Q: What does r2SCAN molecular dynamics give for the recoil ejection of S from the surface of monoclinic HfO2 (-111) surface, originally unterminated, in which S replaces O at 3.1 per square nanometre (kick along the outward normal to the S atom, which has 2 S-Hf bonds to the surface and is outermost, 1.31 nm² cell at 0 K, one trajectory after a recoil of 7.964 eV)?
A: The height gained by the sulfur atom after 95.75 fs is 3.52 Å.